Computed values

Ti2Au2NiCuZn2 (space group P-4m2, No. 115) was studied in vdW-DF3-opt1, where its density of states N(E) averaged over approximately EF ± 0.2 eV equals 0.667 states/eV per atom.
Within r²SCAN+SOC, V2Nb5 (space group R-3m) is found to have a density of states N(E) averaged over approximately EF ± 0.2 eV of 1.416 states/eV per atom.
AgCu8 (space group I4/mmm, No. 139) (biaxial ε∥ = +2.4%, (001) plane) was studied in r2SCAN (remark: doubtful: the k-mesh, or the interpolation on it, may be too coarse), where its density of states N(E) averaged over approximately EF ± 0.2 eV equals 0.284 states/eV per atom.
Within r2SCAN, MoRh6Al (space group P4/mmm) is found to have a density of states N(E) averaged over approximately EF ± 0.2 eV of 0.586 states/eV per atom.
NbW2C2N (space group Amm2, No. 38) was studied in PBEsol, where its density of states N(E) averaged over approximately EF ± 0.2 eV equals 0.139 states/eV per atom, its Hill shear modulus equals 264.0 GPa, its Young's modulus (Voigt–Reuss–Hill average) equals 642.9 GPa, its ν_VRH equals 0.218, its vL (polycrystal) equals 7.437 km/s and its polycrystalline shear wave velocity equals 4.468 km/s.
Al2GaN2As (space group P3m1) was studied in PBEsol, where its density of states N(E) averaged over approximately EF ± 0.2 eV equals 0.191 states/eV per atom.
TaGeP (space group P4/nmm, No. 129) was studied in revTPSS, where its density of states N(E) averaged over approximately EF ± 0.2 eV equals 0.239 states/eV per atom.
RhCu2 (space group C2/m) was studied in LDA, where its density of states N(E) averaged over approximately EF ± 0.2 eV equals 1.222 states/eV per atom.